First-principles data

CaAg2ZnF8 (space group C2/m), (010) surface, 10.3 Å film / LDA / WF: 7.33 eV
orthorhombic Zr2Zn3 (space group Cmcm), (001) slab, t_film = 4.2 Å / HSE06 / WF: 3.83 eV
tetragonal RuRh2Pt (space group I4/mmm), (100) slab, t_film = 7.6 Å / optB86b-vdW / WF: 5.43 eV
Pd2AgSn (space group Fm-3m), (110) surface, 4.5 Å film / HSE12 / WF: 4.47 eV